atomic H adsorbed on Al/Rh-terminated RhAl(110) precovered with 3.0 N(CH3)2 per nm², 1.01 nm² cell
functional: rev-vdW-DF2
nearest surface Rh distance from adsorbate H: 1.63 Å